{"compound": "BiSbTe3", "system": "sheet", "method": "PBE+D3(BJ)", "valence band maximum below the vacuum level [eV]": 5.2}
{"compound": "Ga2TeSe", "space_group": "P3m1", "system": "sheet, 3 layers", "method": "revPBE+D3(BJ)", "remark": "doubtful", "valence band maximum below the vacuum level [eV]": 5.0}
{"compound": "ordered WSe0.25S1.75", "system": "sheet", "method": "PBE", "remark": "doubtful", "valence band maximum below the vacuum level [eV]": 5.6}
{"compound": "ordered Sn0.5Ge0.5Se0.5Te0.5", "space_group": "Pm", "system": "sheet, 2 layers", "method": "r²SCAN+rVV10", "remark": "doubtful", "valence band maximum below the vacuum level [eV]": 5.1}